DFT results

formula; space group; case; functional; remark; result
potassium niobate; No. 38; N_O center (5-fold site), 1 out of 24; PBEsol; -; "net spin moment of the cell 1 μB; largest spin moment on one atom 0.545 μB"
Ge2N2O; Cm; W substituting for Ge, 1 in 12; PBEsol; doubtful: it relaxed to a cell whose proportions differ from the given one's by over 8%; "net spin moment of the cell 1.926 μB; largest spin moment on one atom 0.709 μB"
ZnRb2Ge; No. 63; Zn_Ge⁰ center, 32-atom supercell; PBEsol; doubtful; "net spin moment of the cell 0.260 μB; largest spin moment on one atom 0.021 μB"
MgBi2O6; P42/mnm; Pb substituting for Bi, 6.25% Pb; PBEsol; doubtful: the moment doesn't fit the electron count, so bands are partly filled on this k-mesh; "net spin moment of the cell 0.532 μB; largest spin moment on one atom 0.049 μB"
CoI3; No. 12; H_i⁰ center, 32-atom supercell; r2SCAN+rVV10; -; "net spin moment of the cell 1 μB; largest spin moment on one atom 0.904 μB"
reidite (zirconium silicate); -; Be_Si center, 1 out of 4; r2SCAN; -; "net spin moment of the cell 2 μB; largest spin moment on one atom 0.575 μB"
GaAl3P2As2; R3m; neutral Ga vacancy, 32-atom cell; PBEsol+SOC; doubtful: the moment doesn't fit the electron count, so bands are partly filled on this k-mesh; "net spin moment of the cell 0.636 μB; largest spin moment on one atom 0.168 μB; largest orbital moment on one atom, in size 0.001 μB"
NaCrSe2; R3m; Cl substituting for Se (site 2 of 2), 1 in 14; optB88-vdW; -; "net spin moment of the cell 22 μB; largest spin moment on one atom 3.400 μB"
BiCdS2Cl; No. 12; Te_Cl center, 1 out of 6; PBEsol; -; "net spin moment of the cell 1 μB; largest spin moment on one atom 0.391 μB"
24R-SiC; R3m; Pd substituting for Si (site 6 of 8), 12.5% Pd; MS0; doubtful; "net spin moment of the cell 0.422 μB; largest spin moment on one atom 0.137 μB"
SrMg2N2; P4mm; neutral Sr vacancy, 30-atom cell; PBEsol; -; "net spin moment of the cell 1.999 μB; largest spin moment on one atom 0.193 μB"
tristrontium aluminate; No. 139; P_O center (next to 2 Al), 1 out of 24; PBEsol; -; "net spin moment of the cell 1 μB; largest spin moment on one atom 0.387 μB"
Li2CsSb; No. 59; Sn_Sb center, 1 out of 8; r2SCAN; -; "net spin moment of the cell 1 μB; largest spin moment on one atom 0.252 μB"
zinc-blende GaN; F-43m; Se substituting for Ga, 1 in 16; mBEEF; -; "net spin moment of the cell 1 μB; largest spin moment on one atom 0.401 μB"
ordered Ga0.75Al0.25P; No. 156; Ga_P⁰ center (site 3 of 8), 48-atom supercell; LDA; doubtful; net spin moment of the cell 0.000 μB
NiBa3O4; No. 167; Re_Ni center, 1 out of 4; PBEsol+U; -; "net spin moment of the cell 7 μB; largest spin moment on one atom 1.525 μB"
PtCs2Cl2Br2; No. 25; V_Cl⁰ center, 28-atom supercell; r2SCAN; -; "net spin moment of the cell 1 μB; largest spin moment on one atom 0.516 μB"
Na6OTe2; No. 164; V_Na⁰ center, 27-atom supercell; PBEsol; doubtful: the moment doesn't fit the electron count, so bands are partly filled on this k-mesh; "net spin moment of the cell 0.835 μB; largest spin moment on one atom 0.165 μB"
LuSeO3Cl; Pnma; N substituting for O (2-fold site), 1 in 12; WC; -; "net spin moment of the cell 1 μB; largest spin moment on one atom 0.736 μB"
tetragonal strontium titanate; No. 140; Ag_Ti center, 1 out of 8; r2SCAN+rVV10; doubtful; "net spin moment of the cell 0.111 μB; largest spin moment on one atom 0.044 μB"
trirutile VTa2O6; -; Sn_V center, 1 out of 4; LDA; not the ground state; "net spin moment of the cell 9 μB; largest spin moment on one atom 2.366 μB"
NaTl2MnCl6; I4/m; neutral Tl interstitial, 30-atom cell; LDA; -; "net spin moment of the cell 13 μB; largest spin moment on one atom 4.457 μB"
SbTe; No. 164; Mn_Sb center (site 1 of 3), 1 out of 18; r2SCAN+rVV10; doubtful: the moment doesn't fit the electron count, so bands are partly filled on this k-mesh; "net spin moment of the cell 4.275 μB; largest spin moment on one atom 4.470 μB"
RbAgO2; Cmcm; Cl substituting for O, 1 in 16; r2SCAN+D4; -; "net spin moment of the cell 1 μB; largest spin moment on one atom 0.365 μB"